Computed values

Formula	Case	Theory	Remark	Result
amorphous Si3N4 with 4.3 NH2 and 4.3 NH per nm²	etch step (*N)3Si(OH) + H2O(g) → (*N)2Si(OH)2 + *NH (H2O breaking the Si-N back bond), at the Si that starts bonded to O at 1.65, N at 1.74, N at 1.75 and N at 1.77 Å, whose 1.77 Å bond breaks, 1.16 nm² cell	rev-vdW-DF2//r²SCAN+rVV10	r2SCAN+rVV10 missed its lab check on barriers; a lower path may exist; its edge-sharing tetrahedra may be unusually reactive; one patch of a glass that a learned potential made; one site of one small amorphous model; the surface is metastable, as it has a lower form	activation energy from the adsorbed state 2.14 eV; relative TS energy (separated reactants = 0) 1.55 eV; reverse barrier height 0.91 eV
clean m-HfO2(001)	etch step PF3(g) → F (on 2 Hf) + PF2 (on 1 Hf and 1 O), with the surface's Hf-O parted (PF3 breaking its P-F bond), lateral cell area of 1.06 nm²	r²SCAN+rVV10	not checked against measurements; the surface is metastable, as it has a lower form	activation energy from the adsorbed state 0.04 eV; transition-state energy vs. reactants at infinite separation -0.83 eV; activation energy of the reverse reaction 2.43 eV; effective activation energy Ea,eff (largest uphill climb from any state to a later one) 0.04 eV
GaN(0001), with three F for every four top Ga atoms	ligand transfer F* + TiCl4 → Cl* + TiFCl3, which hands Cl to a top Ga atom (originally bonded to 3 N and 3 F), 1.40 nm² cell	HSE06-D3(BJ)//r²SCAN+rVV10	r2SCAN+rVV10 missed its lab check on barriers; a higher saddle may lie on the way; a lower path may exist; other bonds change too; the polar slab has an unscreened field; the saddle may be that of another motion	activation energy from the adsorbed state 0.62 eV; transition-state energy vs. reactants at infinite separation -2.06 eV; reverse reaction barrier with the products still adsorbed 0.15 eV
amorphous Ta2O5 with 4.7 OH per nm²	reaction O-H* + O-AlCl2* → (O)2AlCl* + HCl (later ligand exchange; following O-H* + AlCl3 → O-AlCl2* + HCl; the grafted Al is bonded to one O and two OH of the surface), 1.27 nm² cell	r²SCAN+rVV10	this method missed its lab check on barriers; one patch of a glass that a learned potential made	activation energy 1.11 eV; reverse activation barrier measured from the adsorbed final state 0.00 eV; energetic span of the reaction path, desorption included (largest rise from any state to a later one) 1.45 eV
(110)-oriented AlAs surface, otherwise free of adsorbates	reaction SH* → S* + H* (decomposition of an adsorbed fragment; the group's H moves to a surface As atom that is three or more bonds from its site, and its S atom bonds to a surface Al atom that is two bonds from its site) at two bonded surface atoms (Al-SH and As-H), periodic cell with a 1.36 nm² cross section	r²SCAN+rVV10	this method missed its lab check on barriers; the products lie above the transition state; the saddle covers only part of the step	activation energy 0.51 eV
4H-SiC(000-1) with all other sites capped by H	reaction PH3(g) → PH2* + H* (dissociative adsorption) at two neighbouring top atoms (bare C and bare C), 0.98 nm² slab cell	ωB97M-V//r²SCAN+rVV10	r2SCAN+rVV10 missed its lab check on barriers; a spin crossing wasn't calculated	activation energy from the adsorbed state 0.10 eV; saddle-point energy relative to the separated reactants -1.83 eV; activation energy of the reverse reaction 2.59 eV
amorphous Ga2O3 network	reaction Ga-O + H2 → Ga-H + H-O of one molecule with one Ga-O bond, for one 1.79 Å Ga–O bond chosen for its low-energy transition state, attacked Ga coordinated by 4 O, leaving O by 2 Ga, Ga–O–Ga angle 103°	PBE0-D3(BJ) on r²SCAN+rVV10 geometries	barely checked against measurements; a learned potential made the glass; other bonds change too; probably about 0.2 eV too low, to judge by coupled cluster on molecules; the search is unsure in glasses with a metal; reducing the cations instead may be far more favourable	activation energy Ea from the lowest-energy pre-reaction state at the bond 0.24 eV
clean (2×2)-reconstructed InP(111)A surface	reaction Sb(CH3)3(g) → Sb(CH3)2* + CH3* (dissociative adsorption; Sb(CH3)2 goes to the P atom and CH3 to the In atom) at two bonded surface atoms (bare In and bare P), 1.80 nm² slab cell	r²SCAN+rVV10	this method missed its lab check on barriers; a higher saddle may lie on the way; a spin crossing wasn't calculated; its electronic state is in doubt; the path was followed in a higher electronic state	activation energy from the adsorbed state 1.73 eV; saddle-point energy relative to the separated reactants 0.97 eV; reverse barrier from an intermediate 1.44 eV